formula	space group	system	functional	calculated smallest valence-to-conduction band gap at the same k-point [eV]
Cd3SnS4 (cadmium tin sulfide)	I-42m	cell parameters taken from Cd3SnSe4	mBEEF	2.097